r2SCAN meta-GGA gives a Zn atom (bonded to 4 O; 2.53 Å from the defect) at interstitial H (charge -1; as a hydroxyl; nearest metals Zn at 2.4 Å, Zn at 2.5 Å, Zn at 2.6 Å, Zn at 2.6 Å and Zn at 2.8 Å) in amorphous Ga-Zn oxide (Ga:Zn = 1:5) (remark: not checked against measurements; a learned potential made the glass; it may ionize in a larger cell; metals trap two of the electrons, and in HSE06 such forms are almost never as stable as charge +1; includes a lasting rearrangement of the glass; without the cell's charged background, about 0.2 eV higher per unit of positive charge; with the core hole its sign may differ) an initial-state Zn 1s binding-energy shift (relative to its element's mean in the defect-free film) of 0.53 eV and an initial-state Zn 1s binding-energy shift (relative to the same atom without the defect) of 1.16 eV.